Simulation summary

compound	symmetry	theory	result
Ba2SiSn3Sr2	Imm2, no. 44	PBEsol	ρ_calc 5.07 g/cm^3; Fermi-level density of states 0.36 per eV per atom
BBe2ClO5	C2, no. 5	r2SCAN+rVV10	formation enthalpy -2.0 eV atom⁻¹